Simulation summary

formula	system	method	remark	result
pristine Rh(111)	C atom (in C2H5; bonded to 3 H and C; one of 2 alike) of reacted GaEt3 (split into C2H5Ga (on Rh) and 2 × C2H5 (on Rh)), coverage 1.01 per nm²	r²SCAN on r²SCAN+rVV10 geometries	other products may be lower	atoms-in-molecules (AIM) charge on C in the ground state 0.00 e; Q_Bader of C (final state, incl. core-hole charge) -1.11 e; Bader electrons gained by the adsorbate upon core-hole creation (overestimates the charge transfer) 0.60
an adlayer of C2H5 on Al/Co-terminated CoAl(110)	0.91 nm² cell	rev-vdW-DF2	a forced packing, past saturation	WF at 9.9 per nm² 3.97 eV; mean net charge per adsorbate from Bader analysis, coverage 9.9 per nm² -0.59 e; WF at 11.0 per nm² 3.95 eV; mean net charge per adsorbate from Bader analysis, coverage 11.0 per nm² -0.59 e